First-principles data

DFT (r2SCAN) run on TlBi2In3S9 in P21/m finished: calculated VBM–CBM gap = 1.76 eV
DFT (r2SCAN) run on Hf4 O2 Pb1 in P6₃/mmc finished: calculated VBM–CBM gap = 0.00 eV
HSEsol run on Mg3 S1 Se2 in Cc finished: calculated VBM–CBM gap = 3.74 eV
hybrid DFT (HSE06) run on As1 Cs2 In1 Te1 in Pmna finished: calculated VBM–CBM gap = 1.81 eV
hybrid DFT (HSE06) run on Al8 In10 P20 Si1 Zn1 in P1 finished: calculated VBM–CBM gap = 2.23 eV
hybrid DFT (HSE06) run on Ba2Cd3O5 in Immm finished: calculated VBM–CBM gap = 1.60 eV
hybrid DFT (HSE06) run on scheelite SrWO₄ finished: calculated VBM–CBM gap = 6.07 eV
HSE06+D3 run on H3 In2 O6 Tl1 in Pnma finished: calculated VBM–CBM gap = 2.88 eV